Calculations on Ga4Sb3As (space group Amm2) with r2SCAN yield a ΔH_mix relative to GaAs (P42/mnm) and GaSb (P42/mnm) of 23.30 meV/atom.
With HSE06, we obtain for CuAl2-type FeGe2(100) surface (t_film = 8.7 Å) a density of states within about 0.2 eV of the Fermi energy of 0.308 states/eV per atom, a spin polarization around the Fermi energy of 13.87 % and a largest on-site spin moment of 2.704 μB.
Calculations on a P_C center in Ti2CO (space group I41/amd, no. 141) (1 out of 8) with LDA (remark: doubtful: it includes the strain energy of another functional's geometry) yield an energy of substitution of 1.92 eV.
With r2SCAN, we obtain for a Mn_Al× center in MnAu5Al intermetallic (space group P4/mmm, no. 123) (28 atoms per supercell, pure elements as reference) a formation enthalpy of 0.71 eV.